trigonal Pt2YSrP2 (space group P-3m1, #164) by r²SCAN → unit cell dimension a 4.115 Å, c lattice constant 8.386 Å
ScAu3O6 (space group P-1), Pb substituting for Au (site 2 of 3), 11.1% Pb by r²SCAN → unit cell dimension a 4.391 Å, unit-cell edge length b 5.843 Å, c lattice constant 5.801 Å, mean distance between the dopant and its 4 nearest neighbours 2.206 Å, volumetric strain based on volume per atom 2.210 %
La8P4S3 (space group C2/m) by r²SCAN → unit cell dimension a 11.92 Å, unit-cell edge length b 11.95 Å, c lattice constant 8.441 Å, mass density 5.190 g cm⁻³, mean distance to the closest neighbouring atom 2.960 Å, conventional-cell β 134.9 °
tetragonal Al4Mg8Ba (space group I4/mmm, #139), Cd-for-Mg substitution (CdMg) (10-fold site), 1 in 32 by r²SCAN → unit cell dimension a 10.03 Å, c lattice constant 5.777 Å, mean distance between the dopant and its 10 nearest neighbours 3.048 Å, volumetric strain based on volume per atom -0.241 %
Hf3S3Se2Te (space group P3m1), Sb substituting for Te, 1 in 4 by r2SCAN+D3(BJ) → unit cell dimension a 3.704 Å, c lattice constant 18.56 Å, mean distance between the dopant and its 3 nearest neighbours 2.946 Å, volumetric strain based on volume per atom -0.434 %
orthorhombic ordered Ge0.4Si0.6 (space group Imma, #74), Ga-for-Si substitution (GaSi) (site 1 of 3), 8.33% Ga by r²SCAN → unit cell dimension a 3.906 Å, unit-cell edge length b 3.901 Å, c lattice constant 27.89 Å, mean distance between the dopant and its 4 nearest neighbours 2.419 Å, volumetric strain based on volume per atom 0.762 %
triclinic Al3In3P5As (space group P1, #1) by r²SCAN → unit cell dimension a 4.042 Å, unit-cell edge length b 7.002 Å, c lattice constant 10.69 Å
monoclinic ordered Sn0.25Ge0.5Si0.25Se2 (space group P2, #3), Sb-for-Se substitution (SbSe) (next to 1 Si and 1 Sn), 1 in 16 by HSE06 → unit cell dimension a 5.999 Å, unit-cell edge length b 9.809 Å, c lattice constant 6.051 Å, mean distance between the dopant and its 2 nearest neighbours 2.691 Å, volumetric strain based on volume per atom 1.064 %
tetragonal Hf3Si2 (space group P4/mbm, #127), Lu-for-Hf substitution (LuHf) (4-fold site), 1 in 24 by r²SCAN → unit cell dimension a 7.021 Å, c lattice constant 3.661 Å, mean distance between the dopant and its 4 nearest neighbours 2.818 Å, volumetric strain based on volume per atom 0.606 %
rhombohedral In2CaAs2O7 (space group R32, #155), S-for-O substitution (SO) (2-fold site), 3.57% S by HSE06 → unit cell dimension a 5.403 Å, c lattice constant 25.80 Å, mean distance between the dopant and its 2 nearest neighbours 2.341 Å, volumetric strain based on volume per atom 2.162 %
monoclinic ordered Ba2.5Sr2.5Mg (space group C2/m, #12) by r²SCAN → unit cell dimension a 18.52 Å, unit-cell edge length b 6.283 Å, c lattice constant 12.60 Å
orthorhombic SnRb2Te5 (space group Fmmm, #69) by r²SCAN (remark: doubtful: the k-mesh, or the interpolation on it, may be too coarse) → unit cell dimension a 12.40 Å, unit-cell edge length b 12.63 Å
tetragonal Sc10Ge4N3 (space group I4/mmm, #139), S-for-N substitution (SN) (site 1 of 2), 1 in 6 by r²SCAN → unit cell dimension a 4.379 Å, c lattice constant 31.75 Å, mean distance between the dopant and its 6 nearest neighbours 2.328 Å, volumetric strain based on volume per atom 4.000 %
tetragonal Pt12FeHf3 (space group P4/mmm, #123) by r²SCAN → unit cell dimension a 3.984 Å, c lattice constant 15.88 Å
trigonal Al2V3Ti5N6 (space group P3m1, #156), Hf-for-Ti substitution (Hf_Ti) (site 3 of 5), 5% Hf by r²SCAN → unit cell dimension a 2.965 Å, c lattice constant 22.96 Å, mean distance between the dopant and its 3 nearest neighbours 2.155 Å, volumetric strain based on volume per atom 0.693 %
trigonal SnPd6Te2 (space group P31m, #157), Cl-for-Te substitution (ClTe), 1 in 12 by PBEsol → unit cell dimension a 7.407 Å, c lattice constant 3.247 Å, mean distance between the dopant and its 11 nearest neighbours 2.881 Å, volumetric strain based on volume per atom -0.567 %
MgY2N (space group P63/mmc), Cd substituting for Mg, 1 in 8 by r²SCAN → unit cell dimension a 3.491 Å, c lattice constant 16.69 Å, mean distance between the dopant and its 12 nearest neighbours 3.470 Å, volumetric strain based on volume per atom -0.644 %
scandium orthoaluminate perovskite, Ta-for-Al substitution (TaAl), 12.5% Ta by HSE06 → unit cell dimension a 5.263 Å, unit-cell edge length b 7.246 Å, c lattice constant 4.997 Å, mean distance between the dopant and its 6 nearest neighbours 2.057 Å, volumetric strain based on volume per atom 3.016 %
orthorhombic Sn4IrNi3La2 (space group C222, #21), Al-for-Sn substitution (AlSn) (site 2 of 3), 1 in 12 by PBEsol → unit cell dimension a 6.230 Å, unit-cell edge length b 6.230 Å, c lattice constant 10.29 Å, mean distance between the dopant and its 4 nearest neighbours 2.478 Å, volumetric strain based on volume per atom -1.066 %
Pd3Ni (space group P63/mmc) by r²SCAN → unit cell dimension a 5.453 Å, c lattice constant 4.383 Å, mass density 11.12 g cm⁻³, mean distance to the closest neighbouring atom 2.676 Å, shortest interatomic distance 2.675 Å
FeCoNi4 (space group Pm) by PBEsol → unit cell dimension a 3.467 Å, unit-cell edge length b 3.518 Å, c lattice constant 5.459 Å, mass density 9.192 g cm⁻³, mean distance to the closest neighbouring atom 2.435 Å, mean Ni–neighbor distance (12 nearest neighbors) 2.461 Å
Ru6IrAg (space group P4/mmm) by r²SCAN → unit cell dimension a 3.817 Å, c lattice constant 7.684 Å
trigonal cesium scandium double molybdate (space group P-3m1, #164), W-for-Mo substitution (WMo), 1 in 6 by r²SCAN → unit cell dimension a 5.840 Å, c lattice constant 8.081 Å, mean distance between the dopant and its 4 nearest neighbours 1.776 Å, volumetric strain based on volume per atom 0.138 %
triclinic copper(II) titanate (space group P-1, #2) by r²SCAN → unit cell dimension a 4.894 Å, unit-cell edge length b 5.101 Å, c lattice constant 5.250 Å